Relaxed structures from a DFT study of interstitial Li at the C core of the Frank partial of vacancy type in SiC (P63mc)

They can include metastable forms and reference structures, such as a clean host or a free molecule. Learned potentials proposed many of the starting structures, and made any amorphous part.

The defect in the dipole's cell (C360LiSi360, charge -1), relaxed in r2SCAN:
721
Lattice="15.9459 -19.0004 0.0069 16.0182 19.0004 0.1043 0 0 12.3107" pbc="T T T"
C 15.936 -9.075 0.035
Si 14.178 -8.368 0.029
Si 19.471 -8.429 0.049
Si 10.665 -5.606 0.038
C 21.25 -8.986 0.05
C 14.196 -6.491 0.053
C 19.48 -6.542 0.071
Si 15.979 -5.928 0.069
Si 21.234 -5.861 0.073
C 16.03 -4.059 0.101
C 21.253 -3.996 0.092
C 10.717 -3.772 0.099
Si 17.792 -3.436 0.106
Si 12.538 -3.326 0.108
C 17.876 -1.564 0.142
Si 16.132 -0.936 0.15
Si 21.359 -0.913 0.146
C 11.013 0.936 0.15
C 14.299 3.413 0.134
C 19.495 3.42 0.145
Si 10.754 3.809 0.099
Si 21.25 3.987 0.141
Si 16.034 4.056 0.134
C 10.708 5.654 0.083
Si 7.117 5.772 0.05
C 21.278 5.846 0.105
C 16.014 5.931 0.11
Si 12.468 6.395 0.095
Si 17.773 6.568 0.108
C 7.126 7.677 0.054
C 12.475 8.27 0.082
C 17.77 8.46 0.089
Si 10.662 8.692 0.073
Si 15.994 9.078 0.086
C 12.679 -1.498 0.19
Si 10.922 -0.863 0.188
C 16.13 0.931 0.177
Si 14.391 1.549 0.179
Si 19.54 1.55 0.21
C 21.277 0.916 0.296
C 8.135 0.217 0.656
C 25.261 0.459 1.348
C 4.418 -0.355 1.448
Si 6.288 0.273 1.358
C 16.779 -16.755 1.49
C 18.619 -14.198 1.532
C 13.235 -14.042 1.51
Si 15.035 -13.492 1.524
C 15.044 -11.574 1.549
C 9.732 -11.107 1.527
Si 13.289 -10.828 1.544
C 7.943 -8.4 1.514
C 6.151 -5.699 1.498
Si 7.961 -5.251 1.492
C 7.98 -3.359 1.47
C 2.607 -2.914 1.472
Si 4.433 -2.312 1.468
Si 24.229 -1.103 1.538
Si 0.781 0.32 1.457
Si 27.187 0.529 1.486
C 6.287 2.34 1.518
Si 2.665 2.876 1.496
Si 20.408 -13.507 1.554
C 20.401 -11.577 1.574
Si 18.608 -10.993 1.566
C 18.598 -9.093 1.583
C 13.269 -8.94 1.561
C 23.925 -8.736 1.596
Si 16.829 -8.456 1.58
Si 22.118 -8.299 1.594
Si 11.517 -8.162 1.551
C 16.844 -6.567 1.604
C 22.117 -6.431 1.608
C 11.525 -6.291 1.575
Si 18.608 -5.934 1.613
Si 13.338 -5.835 1.596
Si 23.865 -5.707 1.599
C 18.647 -4.062 1.638
C 13.399 -3.987 1.637
C 23.843 -3.887 1.596
Si 15.178 -3.416 1.645
Si 20.395 -3.402 1.638
Si 9.819 -3.061 1.62
Si 25.497 -2.975 1.592
C 29.106 -2.934 1.573
C 30.885 -0.309 1.555
C 27.366 2.517 1.57
Si 29.189 3.023 1.587
Si 8.037 3.294 1.574
Si 23.879 3.797 1.578
C 8.027 5.229 1.594
C 23.934 5.642 1.592
C 13.372 5.844 1.64
Si 25.756 5.998 1.608
Si 9.775 6.108 1.619
Si 15.126 6.535 1.644
Si 20.416 6.504 1.642
C 9.797 7.994 1.612
Si 7.982 8.385 1.595
C 15.125 8.423 1.627
C 20.418 8.384 1.625
Si 23.995 8.715 1.617
Si 13.332 8.946 1.621
Si 18.655 9.07 1.626
C 13.32 10.846 1.605
C 18.637 10.964 1.612
Si 11.511 11.303 1.597
Si 22.197 11.4 1.614
Si 16.855 11.629 1.607
C 11.495 13.218 1.588
C 16.832 13.549 1.592
Si 13.215 14.089 1.584
Si 18.628 14.164 1.592
Si 14.967 16.752 1.568
C 15.276 -1.551 1.687
C 20.492 -1.542 1.678
Si 13.539 -0.916 1.703
Si 18.732 -0.937 1.684
C 13.525 0.931 1.708
C 18.698 0.928 1.739
Si 11.759 1.503 1.71
Si 16.958 1.561 1.712
C 11.668 3.328 1.655
C 16.899 3.439 1.676
C 22.095 3.357 1.684
Si 13.403 3.987 1.664
Si 18.643 4.053 1.679
C 18.643 5.929 1.651
C 9.929 -1.245 1.804
Si 22.17 1.513 1.873
C 8.622 -0.274 2.006
C 7.18 -0.672 2.754
Si 24.48 1.273 2.832
C 14.04 -16.695 3.019
Si 15.874 -16.101 3.034
C 8.831 -5.97 3.043
Si 5.292 -4.975 3.03
C 5.306 -3.054 3.009
Si 7.129 -2.566 2.967
C 1.688 -0.33 3
C 28.058 -0.272 3.05
Si 3.529 0.298 2.981
C 3.568 2.238 3.037
C 15.915 -14.175 3.06
Si 17.715 -13.557 3.074
Si 12.384 -13.302 3.053
C 17.718 -11.636 3.099
C 12.385 -11.391 3.078
Si 15.944 -10.971 3.093
Si 21.265 -10.88 3.12
Si 10.638 -10.578 3.07
C 15.937 -9.076 3.112
C 21.253 -8.99 3.129
C 10.6 -8.692 3.083
Si 14.179 -8.369 3.106
Si 19.473 -8.432 3.127
Si 24.799 -8.034 3.136
Si 8.846 -7.863 3.055
C 14.198 -6.493 3.131
C 19.481 -6.544 3.147
C 24.8 -6.163 3.136
Si 15.981 -5.929 3.146
Si 21.235 -5.862 3.15
Si 10.663 -5.591 3.112
Si 26.521 -5.265 3.134
Si 22.991 -3.314 3.134
C 26.491 -3.336 3.129
Si 28.156 -2.333 3.107
C 23.158 -1.418 3.108
Si 29.958 0.353 3.091
C 8.971 2.848 3.141
Si 5.383 2.933 3.052
C 24.699 3.09 3.096
Si 26.545 3.321 3.118
C 5.376 4.894 3.093
C 26.603 5.241 3.143
Si 7.119 5.75 3.125
Si 23.076 6.324 3.143
C 7.128 7.663 3.13
Si 10.66 8.686 3.149
C 10.664 10.569 3.136
C 15.973 10.978 3.148
Si 14.174 11.553 3.141
Si 19.531 11.573 3.149
C 14.143 13.493 3.126
C 19.511 13.485 3.135
Si 15.923 14.184 3.127
C 15.892 16.112 3.112
Si 17.714 16.746 3.112
C 16.032 -4.059 3.177
C 21.254 -3.997 3.168
C 10.71 -3.737 3.164
Si 17.793 -3.436 3.182
Si 12.545 -3.344 3.179
C 17.874 -1.562 3.218
C 12.686 -1.517 3.248
Si 16.13 -0.935 3.222
Si 21.361 -0.913 3.221
C 16.112 0.932 3.242
Si 14.364 1.549 3.238
C 14.291 3.411 3.206
C 19.496 3.42 3.221
Si 10.72 3.739 3.183
Si 21.251 3.987 3.218
Si 16.03 4.054 3.208
C 10.686 5.606 3.164
C 21.278 5.847 3.183
C 16.011 5.929 3.186
Si 12.455 6.375 3.173
Si 17.771 6.567 3.186
C 23.077 8.196 3.154
C 12.468 8.256 3.16
C 17.769 8.459 3.168
Si 21.321 8.948 3.162
Si 15.992 9.076 3.164
C 21.3 10.834 3.155
Si 10.967 -0.89 3.288
C 10.989 0.904 3.292
Si 19.543 1.551 3.285
C 21.28 0.916 3.372
Si 9.156 0.983 3.357
Si 6.349 0.183 4.364
C 25.26 0.46 4.426
C 7.992 -3.343 4.53
C 2.614 -2.912 4.549
Si 4.443 -2.323 4.533
C 4.479 -0.373 4.479
Si 0.779 0.32 4.538
C 16.777 -16.755 4.573
C 18.616 -14.198 4.613
C 13.234 -14.042 4.589
Si 15.034 -13.491 4.602
Si 20.405 -13.508 4.634
C 15.043 -11.573 4.627
C 9.731 -11.109 4.605
Si 18.607 -10.993 4.644
Si 13.288 -10.827 4.621
C 13.268 -8.938 4.638
C 7.944 -8.399 4.593
Si 11.515 -8.157 4.627
C 11.523 -6.279 4.648
C 6.159 -5.691 4.574
Si 7.969 -5.241 4.567
Si 24.229 -1.103 4.616
C 30.884 -0.308 4.638
Si 27.186 0.529 4.565
C 6.342 2.282 4.57
C 27.366 2.517 4.649
Si 2.662 2.876 4.575
Si 14.966 16.753 4.648
C 20.399 -11.578 4.654
C 18.598 -9.093 4.66
C 23.926 -8.739 4.672
Si 16.83 -8.456 4.657
Si 22.119 -8.3 4.671
C 16.846 -6.568 4.68
C 22.118 -6.432 4.686
Si 18.61 -5.935 4.689
Si 13.34 -5.836 4.673
Si 23.865 -5.707 4.676
C 18.649 -4.063 4.713
C 13.4 -3.988 4.713
C 23.843 -3.887 4.674
Si 15.182 -3.418 4.72
Si 20.397 -3.402 4.714
Si 9.815 -3.021 4.698
Si 25.497 -2.975 4.67
C 29.105 -2.934 4.652
Si 29.189 3.023 4.666
Si 8.035 3.294 4.671
C 11.672 3.319 4.732
C 16.9 3.439 4.748
Si 23.879 3.796 4.656
Si 13.405 3.987 4.738
C 8.032 5.217 4.671
C 23.934 5.641 4.67
C 13.371 5.842 4.717
C 18.643 5.929 4.728
Si 25.755 5.997 4.686
Si 9.777 6.099 4.697
Si 15.125 6.535 4.721
Si 20.417 6.504 4.72
C 9.798 7.987 4.688
Si 7.983 8.382 4.668
C 15.124 8.422 4.705
C 20.418 8.384 4.705
Si 23.995 8.715 4.695
Si 13.33 8.942 4.697
Si 18.655 9.072 4.705
C 13.32 10.843 4.681
C 18.639 10.968 4.692
Si 11.511 11.302 4.674
Si 22.2 11.405 4.692
Si 16.856 11.63 4.685
C 11.495 13.217 4.666
C 16.835 13.551 4.67
Si 13.215 14.089 4.661
Si 18.632 14.165 4.669
C 15.277 -1.553 4.759
C 20.496 -1.543 4.753
Si 13.544 -0.917 4.777
Si 18.736 -0.936 4.757
C 13.549 0.927 4.786
C 18.698 0.928 4.808
Si 11.796 1.498 4.812
Si 16.958 1.562 4.777
C 22.094 3.357 4.762
Si 18.643 4.053 4.754
C 9.949 -1.187 4.876
Si 22.169 1.512 4.951
C 8.765 -0.08 5.124
C 7.291 -0.569 5.768
Si 24.479 1.273 5.911
Si 7.184 -2.522 6.022
Si 3.578 0.298 6.043
C 14.04 -16.694 6.099
Si 15.874 -16.1 6.112
C 15.914 -14.174 6.139
Si 12.384 -13.302 6.131
Si 10.637 -10.578 6.146
Si 8.849 -7.859 6.132
C 8.836 -5.963 6.118
Si 5.313 -4.956 6.106
C 5.344 -3.015 6.081
C 1.72 -0.328 6.067
C 28.057 -0.271 6.129
C 3.591 2.234 6.106
Si 5.415 2.904 6.121
Si 17.714 -13.556 6.152
C 17.717 -11.636 6.177
C 12.385 -11.39 6.156
Si 15.944 -10.971 6.171
Si 21.264 -10.876 6.195
C 15.937 -9.076 6.19
C 21.252 -8.988 6.206
C 10.6 -8.692 6.157
Si 14.18 -8.37 6.183
Si 19.472 -8.43 6.205
Si 24.799 -8.033 6.212
C 14.201 -6.494 6.207
C 19.48 -6.543 6.226
C 24.8 -6.163 6.214
Si 15.983 -5.93 6.221
Si 21.234 -5.861 6.227
Si 10.665 -5.577 6.185
Si 26.521 -5.264 6.211
C 21.253 -3.996 6.246
C 10.712 -3.711 6.232
Si 22.99 -3.314 6.212
C 26.491 -3.335 6.207
Si 28.156 -2.332 6.185
C 23.156 -1.418 6.186
Si 29.958 0.354 6.17
C 8.995 2.877 6.237
C 24.699 3.09 6.174
Si 26.545 3.321 6.197
C 5.385 4.877 6.16
C 26.603 5.242 6.221
C 10.693 5.613 6.243
Si 7.117 5.76 6.194
Si 23.076 6.324 6.221
C 7.126 7.668 6.2
C 23.077 8.197 6.232
C 12.47 8.259 6.239
C 17.77 8.461 6.246
Si 10.661 8.688 6.225
Si 21.322 8.95 6.24
Si 15.993 9.078 6.241
C 10.664 10.57 6.212
C 21.303 10.839 6.233
C 15.974 10.981 6.226
Si 14.175 11.554 6.217
Si 19.538 11.581 6.227
C 14.145 13.495 6.203
C 19.526 13.5 6.212
Si 15.927 14.187 6.205
C 15.899 16.116 6.19
Si 17.725 16.748 6.188
C 16.037 -4.061 6.25
Si 17.797 -3.436 6.257
Si 12.552 -3.336 6.255
C 17.885 -1.564 6.289
C 12.697 -1.51 6.322
Si 16.146 -0.935 6.291
Si 21.359 -0.913 6.299
C 16.135 0.931 6.311
Si 14.399 1.553 6.308
C 14.302 3.414 6.277
C 19.495 3.42 6.298
Si 10.741 3.752 6.266
Si 21.25 3.987 6.296
Si 16.037 4.057 6.282
C 21.278 5.847 6.26
C 16.015 5.931 6.263
Si 12.461 6.379 6.252
Si 17.773 6.569 6.263
Si 10.982 -0.864 6.38
C 11.053 0.927 6.401
C 21.277 0.915 6.448
Si 19.54 1.55 6.36
Si 9.235 1.038 6.537
Si 6.398 0.234 7.468
C 25.259 0.46 7.504
C 16.786 -16.754 7.647
Si 7.977 -5.234 7.642
C 8.007 -3.329 7.598
C 2.63 -2.903 7.625
Si 4.463 -2.309 7.609
C 4.518 -0.359 7.556
Si 0.796 0.322 7.61
Si 27.185 0.53 7.643
Si 2.673 2.874 7.649
C 18.621 -14.201 7.687
C 13.234 -14.041 7.666
Si 15.033 -13.491 7.68
Si 20.41 -13.514 7.705
C 15.043 -11.573 7.705
C 20.402 -11.581 7.727
C 9.731 -11.107 7.682
Si 18.608 -10.994 7.72
Si 13.288 -10.828 7.699
C 18.598 -9.093 7.738
C 13.269 -8.939 7.715
C 23.924 -8.733 7.748
Si 16.829 -8.456 7.735
C 7.945 -8.396 7.669
Si 22.117 -8.297 7.749
Si 11.517 -8.161 7.699
C 11.528 -6.288 7.712
Si 13.343 -5.836 7.746
C 6.167 -5.681 7.651
Si 25.496 -2.974 7.748
C 29.108 -2.932 7.728
Si 24.228 -1.102 7.694
C 30.894 -0.307 7.712
C 6.371 2.298 7.66
C 27.365 2.518 7.727
Si 29.188 3.024 7.744
Si 8.058 3.353 7.746
Si 23.878 3.796 7.733
C 8.025 5.257 7.742
C 23.934 5.641 7.748
Si 7.981 8.39 7.742
C 11.496 13.219 7.743
C 16.841 13.555 7.746
Si 13.217 14.091 7.738
Si 18.64 14.172 7.747
Si 14.971 16.755 7.724
C 16.844 -6.567 7.759
C 22.116 -6.429 7.764
Si 18.608 -5.933 7.767
Si 23.864 -5.706 7.754
C 18.647 -4.061 7.792
C 13.409 -3.99 7.782
C 23.843 -3.886 7.752
Si 15.189 -3.418 7.794
Si 20.396 -3.402 7.793
Si 9.831 -3.008 7.785
C 15.309 -1.556 7.824
C 20.494 -1.543 7.832
Si 13.587 -0.913 7.84
Si 18.734 -0.938 7.837
C 11.704 3.341 7.807
C 16.9 3.438 7.827
C 22.093 3.357 7.84
Si 13.428 4 7.814
Si 18.644 4.053 7.832
C 13.383 5.852 7.795
C 18.644 5.929 7.805
Si 25.755 5.998 7.764
Si 9.781 6.116 7.772
Si 15.133 6.54 7.798
Si 20.417 6.505 7.797
C 9.797 7.999 7.764
C 15.127 8.427 7.782
C 20.419 8.386 7.782
Si 23.995 8.717 7.773
Si 13.333 8.948 7.774
Si 18.657 9.075 7.781
C 13.321 10.847 7.758
C 18.641 10.973 7.768
Si 11.512 11.305 7.75
Si 22.204 11.41 7.769
Si 16.859 11.633 7.762
C 13.613 0.932 7.854
C 18.701 0.927 7.888
Si 11.885 1.525 7.886
Si 16.963 1.56 7.858
C 9.972 -1.166 7.96
Si 22.166 1.512 8.028
C 8.805 -0.05 8.29
C 7.333 -0.563 8.873
Si 24.478 1.273 8.989
Si 7.183 -2.544 9.092
C 1.728 -0.326 9.143
Si 3.586 0.301 9.122
C 14.042 -16.693 9.174
Si 15.877 -16.1 9.187
C 15.916 -14.174 9.214
Si 17.717 -13.556 9.228
Si 12.384 -13.301 9.209
C 12.385 -11.39 9.234
Si 15.944 -10.97 9.248
Si 10.638 -10.576 9.224
C 10.602 -8.688 9.234
Si 8.847 -7.857 9.21
C 8.834 -5.961 9.196
Si 10.672 -5.6 9.247
Si 5.315 -4.956 9.186
C 5.346 -3.012 9.159
C 28.059 -0.271 9.204
Si 29.962 0.355 9.244
C 3.599 2.236 9.183
Si 5.42 2.916 9.203
C 5.388 4.885 9.237
C 17.719 -11.636 9.253
Si 21.26 -10.869 9.271
C 15.936 -9.075 9.268
C 21.249 -8.982 9.283
Si 14.178 -8.368 9.262
Si 19.47 -8.427 9.282
Si 24.798 -8.032 9.29
C 14.196 -6.491 9.287
C 19.479 -6.541 9.304
C 24.799 -6.162 9.291
Si 15.98 -5.928 9.301
Si 21.233 -5.86 9.306
Si 26.521 -5.264 9.288
C 16.032 -4.059 9.333
C 21.252 -3.995 9.324
C 10.733 -3.763 9.276
Si 17.794 -3.436 9.338
Si 12.561 -3.332 9.322
Si 22.99 -3.313 9.29
C 26.492 -3.335 9.284
Si 28.157 -2.332 9.261
C 23.156 -1.418 9.264
C 9.038 2.987 9.276
C 24.698 3.09 9.252
Si 26.544 3.321 9.274
Si 10.772 3.796 9.334
C 26.603 5.242 9.299
C 10.709 5.645 9.318
Si 7.111 5.788 9.267
C 21.278 5.846 9.338
C 16.018 5.932 9.341
Si 23.076 6.325 9.298
Si 12.472 6.394 9.329
Si 17.775 6.57 9.34
C 7.122 7.688 9.275
C 23.077 8.197 9.309
C 12.474 8.269 9.316
C 17.771 8.461 9.322
Si 10.663 8.695 9.302
Si 21.323 8.952 9.317
Si 15.995 9.08 9.318
C 10.664 10.575 9.29
C 21.304 10.842 9.309
C 15.975 10.983 9.302
Si 14.176 11.557 9.294
Si 19.539 11.582 9.305
C 14.147 13.497 9.28
C 19.528 13.502 9.29
Si 15.929 14.189 9.281
C 15.903 16.118 9.266
Si 17.731 16.749 9.265
C 17.88 -1.565 9.374
C 12.759 -1.511 9.362
Si 11.053 -0.861 9.447
Si 16.137 -0.938 9.379
Si 21.358 -0.914 9.378
C 11.159 0.943 9.433
C 16.144 0.929 9.399
Si 19.538 1.549 9.441
Si 14.412 1.55 9.397
C 14.307 3.414 9.361
C 19.494 3.42 9.377
Si 21.249 3.986 9.374
Si 16.04 4.057 9.364
C 21.276 0.915 9.528
Si 9.378 1.199 9.607
C 4.498 -0.364 10.649
C 25.26 0.46 10.581
C 16.784 -16.754 10.721
C 13.235 -14.041 10.743
C 7.945 -8.399 10.746
C 6.167 -5.68 10.731
Si 7.979 -5.222 10.725
C 8.023 -3.303 10.698
C 2.625 -2.905 10.703
Si 4.46 -2.318 10.697
Li 8.398 -0.902 10.712
Si 0.792 0.322 10.685
Si 6.326 0.294 10.668
Si 27.186 0.53 10.719
Si 2.67 2.876 10.726
C 18.621 -14.198 10.763
Si 15.035 -13.491 10.757
Si 20.41 -13.506 10.782
C 15.044 -11.573 10.782
C 20.402 -11.575 10.803
C 9.732 -11.106 10.759
Si 18.608 -10.992 10.797
Si 13.288 -10.827 10.776
C 18.597 -9.092 10.815
C 13.268 -8.938 10.794
C 23.923 -8.732 10.828
Si 16.828 -8.455 10.813
Si 22.116 -8.296 10.827
Si 11.517 -8.158 10.78
C 16.843 -6.566 10.837
C 22.116 -6.429 10.841
C 11.522 -6.284 10.798
Si 18.607 -5.933 10.846
Si 13.336 -5.83 10.829
Si 23.864 -5.706 10.832
C 23.843 -3.886 10.829
Si 9.913 -3.074 10.839
Si 25.496 -2.974 10.825
C 29.108 -2.932 10.805
Si 24.228 -1.102 10.772
C 30.892 -0.307 10.786
C 6.366 2.328 10.754
C 27.366 2.518 10.803
Si 29.189 3.024 10.82
Si 8.065 3.413 10.8
Si 23.878 3.797 10.811
C 8.018 5.297 10.81
C 23.934 5.642 10.825
Si 25.755 5.998 10.841
Si 9.784 6.133 10.848
C 9.798 8.009 10.841
Si 7.98 8.391 10.824
Si 23.995 8.716 10.85
C 13.321 10.849 10.836
C 18.639 10.969 10.843
Si 11.512 11.305 10.829
Si 22.205 11.411 10.847
Si 16.858 11.632 10.839
C 11.495 13.219 10.821
C 16.838 13.554 10.823
Si 13.216 14.09 10.816
Si 18.636 14.168 10.826
Si 14.971 16.754 10.8
C 18.646 -4.061 10.872
C 13.395 -3.98 10.871
Si 15.179 -3.416 10.878
Si 20.395 -3.402 10.872
C 15.284 -1.554 10.921
C 20.493 -1.542 10.911
C 10.231 -1.348 10.936
Si 13.547 -0.923 10.941
Si 18.732 -0.937 10.918
C 13.615 0.925 10.948
Si 16.96 1.56 10.946
C 11.702 3.345 10.891
C 16.899 3.438 10.91
C 22.093 3.357 10.918
Si 13.427 4.002 10.896
Si 18.643 4.053 10.912
C 13.384 5.855 10.873
C 18.644 5.929 10.884
Si 15.134 6.541 10.876
Si 20.417 6.504 10.875
C 15.128 8.428 10.859
C 20.418 8.385 10.858
Si 13.335 8.952 10.852
Si 18.656 9.073 10.858
C 18.699 0.927 10.972
Si 11.896 1.523 10.964
Si 22.167 1.512 11.106
Si 9.256 1.245 12.026
Si 24.479 1.273 12.066
C 5.307 -3.05 12.246
Si 7.129 -2.567 12.24
C 7.059 -0.614 12.191
C 1.706 -0.329 12.219
Si 3.554 0.302 12.222
C 14.041 -16.694 12.251
Si 15.876 -16.101 12.265
C 15.916 -14.175 12.292
Si 17.717 -13.556 12.306
Si 12.384 -13.302 12.286
C 17.719 -11.635 12.331
C 12.385 -11.39 12.311
Si 15.945 -10.971 12.326
Si 10.638 -10.576 12.302
C 10.601 -8.689 12.314
Si 8.844 -7.861 12.286
C 8.828 -5.969 12.276
Si 5.294 -4.972 12.266
Si 28.157 -2.333 12.339
C 23.156 -1.418 12.342
C 28.059 -0.271 12.281
Si 29.96 0.354 12.321
C 3.582 2.24 12.258
Si 5.394 2.937 12.297
C 9.026 3.036 12.339
C 24.699 3.09 12.329
C 5.382 4.899 12.314
C 15.897 16.114 12.343
Si 17.721 16.746 12.344
Si 21.263 -10.874 12.352
Si 24.798 -8.033 12.369
C 24.799 -6.162 12.369
Si 26.521 -5.265 12.366
Si 22.99 -3.314 12.368
C 26.492 -3.335 12.361
Si 26.545 3.321 12.351
C 26.603 5.242 12.376
Si 23.076 6.324 12.376
C 23.077 8.196 12.386
Si 21.322 8.949 12.393
C 10.664 10.573 12.369
C 21.301 10.837 12.385
C 15.974 10.98 12.38
Si 14.175 11.555 12.374
Si 19.532 11.574 12.382
C 14.144 13.495 12.358
C 19.513 13.487 12.368
Si 15.925 14.186 12.359
